First-principles data

Formula, Symmetry, Case, Theory, Remark, Result
interstitial O in a Mo(110)/m-HfO2(010)/Mo(110) stack, -, "sheet concentration of 9.4×10¹³ cm⁻² in monoclinic-phase HfO2, located 3.5 Å from the electrode's outer atomic plane at interface 1", LAK, one site in one model; the defect moves or rebonds away from this site; only one void was searched; not checked against measurements, "ΔEf at the gate-electrode Fermi level, O2 molecules as reference -4.64 eV"
ordered InAs0.25P0.75, P-43m, "Br substitutional on P, ordered alloy", r2SCAN+rVV10 with HSE06 band edges + a hydrogenic model with r2SCAN's band mass, -, trap level Et − Ev (2+/1+) 1.12 eV; trap depth Ec − Et (2+/1+) 0.03 eV; trap level Et − Ev (1+/0) 1.14 eV; donor ionization energy (1+/0) 0.01 eV
Rh(cyclo[CCHCHCHCH]) adsorbed on Al/Rh-terminated RhAl(110) precovered with 3.0 Cl per nm², -, surface cell area 1.01 nm², rev-vdW-DF2, -, Bader charge on the adsorbate (net) -1.41 e; Δφ on adsorption -0.34 eV; upper end of the adsorbate's harmonic vibrational spectrum 3101 1/cm
reaction of the F⁻ anion with SiF3–N(CH3)SiH3 (model compound for SiCN) that cleaves the Si–N linkage in water, -, "3 additional explicit water molecules, 1 M etchant, associative mechanism", PBE0-D3(BJ)/SMD//B3LYP-D4, this method missed its lab check, "ΔG of the reactant complex vs. separated reactants (25 °C) 38.4 kJ mol⁻¹; ΔG for forming the first intermediate, an adduct, from the separate reactants at 25 °C -14.3 kJ mol⁻¹; Gibbs free energy of TS2 (Si–O bond formation) relative to the separated reactants at 25 °C 21.9 kJ mol⁻¹; G_rel of intermediate 2 (adduct, 25 °C, reference: reactants at infinite separation) 17.2 kJ mol⁻¹; Gibbs energy ΔG of transition state 3 (involving 2 hydrogen transfers) at 25 °C referenced to the reactants at infinite separation 19.1 kJ mol⁻¹; ΔG(INT3, adduct) vs. separated reactants at 25 °C -42.3 kJ mol⁻¹"
reaction 1/2 [ScBr3]2(g) + 4 SiCl4(g) + 7/2 H2(g) → ScSi(s) + 3 SiBrCl3(g) + 7 HCl(g), -, -, ωB97M-V with measured sublimation enthalpies and rev-vdW-DF2's formation energy of the solid, this method missed its lab check, 298 K reaction enthalpy 6.58 eV
bare Ru(0001), -, "band of the antisymmetric C-H stretch of CH3 bonded to O (2 modes per cell) at the reacting site before the step OMe* → O* + CH3* (earlier: OMe is adsorbed alone), 1.0 nm² cell", r2SCAN+rVV10, -, d_avg of the bonds involved in the stretching mode 1.093 Å; axial component of the bond's Cartesian interatomic force constant 30.0 eV/Å²
hafnon (hafnium orthosilicate), -, "defect pair of a N substitutional on O and a N substitutional on O, charge -1, spin 1/2, about C1 symmetry, nucleus: Hf with 7 O at 2.11 to 2.29 Å and 1 N at 2.14 Å, 2.14 Å from the atom with the most spin", HSE06 hybrid DFT, this charge is never the stable one; the isotropic part lacks core polarization, isotropic component of the ¹⁷⁷Hf hyperfine tensor -21.5 MHz; axial part (A∥ − A_iso)/2 of the ¹⁷⁷Hf hyperfine tensor 1.09 MHz
monoclinic-phase ZrO2 (P21/c) with 1.56% of anion sites occupied by S, -, fully relaxed Zr32O63S supercell, HSE06 hybrid DFT, not checked against measurements, "short lattice constant of the pseudocubic cell 5.154 Å; pseudocubic lattice parameter bpc, with apc ≤ bpc ≤ cpc 5.239 Å; longest edge of the pseudocubic cell 5.290 Å"
low-density amorphous InGaZnO4 (5.53 g/cm³), -, "In atom (with a share of the trapped electrons; neighbours O at 2.08, 2.26, 2.28, 2.37 and 2.38 Å; nearest metal Ga at 2.72 Å; 1.91 Å from the defect) at an O vacancy (charge 0; the missing O was bonded to 2 In and 2 Ga; nearest metals Ga at 1.8 Å, In at 1.9 Å, Ga at 2.4 Å, In at 2.6 Å and Ga at 3.4 Å)", HSE06 ΔSCF on r2SCAN geometries, not checked against measurements; a learned potential made the glass, In 3d core-level binding energy shift relative to the In average in the defect-free film -0.46 eV
bare rutile TiO2(110), -, "ordered monolayer of the phosphonic acid C11H26NO3P (R-PO(OH)2 → RPO3H* + H*, R = 11-aminoundecyl, H* on a surface anion), 3.49 molecules per nm², 2 per cell", optB88-vdW on rev-vdW-DF2 geometries, "not checked against measurements; sensitive to the slab's thickness; protons moved, so the layer isn't quite the equation's product", reaction energy per molecule relative to the uncoated surface and gas-phase molecules (negative = favorable) -3.86 eV
titanium trialuminide, I4/mmm, "Re substitutional on Al, most stable of the symmetry-inequivalent sites, chemical-potential limits from the pure elements or the onset of spontaneous vacancies, other compounds neglected", r2SCAN meta-GGA, not checked against measurements, "Re impurity formation energy in the Ti-rich limit, referenced to bulk Re 0.32 eV; Re impurity formation energy in the Al-rich limit, referenced to bulk Re 0.90 eV"
AlN(10-10) with OH and H coadsorbed one per site on all first-layer Al and N atoms respectively, -, "band of the bend of OH bonded to Al (mixed with the Al-O stretch of OH bonded to Al; 4 modes per cell) at the reacting site before the step O-H* + MoO2Cl2 → O-MoO2Cl* + HCl, cell area 0.9 nm²", rev-vdW-DF2, -, intensity-weighted band center in the harmonic approximation 825 1/cm
α-cristobalite SiO2(101) with 4.9 single silanols per nm², -, "band of the umbrella of CH3 bonded to Si (3 modes per cell) at the reacting site before the step O-SiMe3* + Si2Cl6 → O-Si(SiCl3)Cl2* + SiMe3Cl (earlier: SiMe3(NMe2) binds at O-H and loses NMe2 as HNMe2; SiCl3 = trichlorosilyl), 1.6 nm² cell", DFT (PBEsol), "not checked against measurements; rough, from few k-points", in-plane infrared intensity Ix + Iy per cell 99 km/mol
non-crystalline In–Ga–Zn oxide with [In]:[Ga]:[Zn] = 2:1:3, -, "In atom (neighbours O at 2.10, 2.13, 2.15, 2.17 and 2.21 Å; nearest metal In at 3.20 Å; 4.49 Å from the defect) at an O vacancy with one H 2.9 Å away (charge 0; as H on metal; the missing O was bonded to 3 In; the metals nearest to the vacant site are In at 2.1 Å, In at 2.5 Å, In at 2.6 Å, Ga at 2.7 Å and Ga at 3.1 Å)", r2SCAN meta-GGA, a learned potential made the glass; the structure isn't a minimum in HSE06; it may ionize in a larger cell; this form is never the stable one in HSE06, local s spin magnetization inside the PAW sphere 0.005 electrons; p component of the local spin magnetization in the PAW sphere 0.000 electrons; d contribution to the atomic spin moment inside the PAW sphere 0.001 electrons
the aqueous oxidation of the Si-H bond of SiH(SiH3)2-H (a cluster model of silicon) by H2O2, -, "4 further explicit waters, etchant at 1 mol/L, multistep oxidation", ωB97M-V/C-PCM//B3LYP-D4, this method missed its lab check, "Gibbs free energy barrier at 25 °C (largest rise from the reactants or any preceding minimum) 146.3 kJ mol⁻¹; log₁₀(k_TST/s⁻¹) per bond (25 °C, [etchant] = 1 M) -12.8"
reaction RuCp2* → Ru(Cp)* + (Cp)* on Al-terminated RuAl(100) precovered with 16.1 H per nm², -, surface cell area 1.61 nm², harmonic transition-state theory on RPBE//rev-vdW-DF2, "any barrier to entering the layer is left out; the saddle is mainly another motion than the bond's breaking; may be too fast, as any rise to the separated fragments isn't counted", "base-10 logarithm of the reaction probability per incident gas molecule at 300 °C, if not blocked by the layer -13.3"